First-principles data

PET-MAD-S 1.6 (machine-learned potential) gives a V_Hf× center in HfMgSc2 [R-3m] (vs. pure elements, 36 atoms/cell) an energy of formation of 2.2 eV.

DFT-r2SCAN predicts that a V_Na× center (site 3 of 4) in InNa5S4 [P21/m] (vs. pure elements, 40 atoms/cell) has an energy of formation of 3.2 eV.

r2SCAN+SOC gives a V_Pt× center in In6Pt [P4/mmm] (28-atom host supercell, Pt-rich regime) an energy of formation of 1.4 eV.

DFT-r2SCAN gives a Mg_i× center in Ga9La3Mg2 [C2/m] (vs. pure elements, 28 atoms/cell) an energy of formation of 0.3 eV.

r2SCAN+D4 gives a V_I× center (site 3 of 3) in I5KRb4 [Immm] (vs. pure elements, 30 atoms/cell) (remark: doubtful: it includes the strain energy of another functional's geometry) an energy of formation of 4.2 eV.

DFT-r2SCAN gives a V_C× center (site 2 of 2) in C7GeSi8 [F-43m] (vs. pure elements, 64 atoms/cell) an energy of formation of 5.2 eV.

OFR2 predicts that a neutral Ti-on-V antisite in Ti2VO6 [P42/mnm] (36-atom cell, from the pure elements) (remark: doubtful: it includes the strain energy of another functional's geometry) has an energy of formation of -2.2 eV.

optPBE-vdW predicts that a C_i× center in C2InSiZr4 [P-6m2] (vs. pure elements, 32 atoms/cell) (remark: doubtful: it includes the strain energy of another functional's geometry) has an energy of formation of 0.5 eV.

DFT-HSE06 gives a V_Cl× center in AuClRb2 [R-3m] (vs. pure elements, 28 atoms/cell) (remark: doubtful: it includes the strain energy of another functional's geometry) an energy of formation of 4.4 eV.

DFT-r2SCAN predicts that an O_i× center in copper(II) sulfate [P-42c] (vs. pure elements, 24 atoms/cell) (remark: doubtful: it includes the strain energy of another functional's geometry) has an energy of formation of 0.6 eV.

optB86b-vdW gives a Pt_Hf× center in HfPdPtSc [F-43m] (vs. pure elements, 32 atoms/cell) (remark: doubtful: it includes the strain energy of another functional's geometry) an energy of formation of -0.8 eV.

PET-OMat-S (machine-learned potential) predicts that a Ta_Sc× center in Fe4ScTa [F-43m] (vs. pure elements, 24 atoms/cell) has an energy of formation of 0.1 eV.

r2SCAN+D3(BJ) gives a neutral Hf vacancy (next to 3 S) in Hf3S3Se2Te [P3m1] (36-atom cell, from the pure elements) an energy of formation of 5.1 eV.

DFT-PBEsol predicts that a Ga_P× center in Fe5GaP [P4/mmm] (vs. pure elements, 28 atoms/cell) has an energy of formation of 2.4 eV.

PET-OMat-S (machine-learned potential) predicts that a neutral Mg vacancy (site 1 of 2) in Mg2Y3 [P4/mmm] (40-atom cell, Y-rich) has an energy of formation of 1.3 eV.

HSE06+D3(BJ) predicts that a V_Se× center (next to 1 Sn and 2 Zr) in Hf2Se10Sn2Zr [P-1] (vs. pure elements, 30 atoms/cell) (remark: doubtful: it includes the strain energy of another functional's geometry) has an energy of formation of 1.9 eV.